According to AM05, Ba₂ZrTiSe₆ (space group Pmm2, No. 25) has an atomic volume of 27.0 A^3/atom.